Simulation summary

Within r²SCAN on HSE06 geometries, Cl on O's site next to Y on Zr's site in monoclinic ZrO2 in P21/c (charge -1, spin 1/2, on the O site with 3 Zr at a mean 2.09 Å, about C1 symmetry, nucleus: Zr with 6 O at 2.09 to 2.29 Å and 1 Cl at 2.46 Å, with the most spin) (remark: hardly checked against measurements for such a metal; the orbital term is left out, and may be large; the isotropic part lacks core polarization; in a test radical the isotropic part was over 25% off the all-electron value) is found to have a ⁹¹Zr anisotropic hyperfine coupling constant b (A∥ = a + 2b) of 8.26 MHz.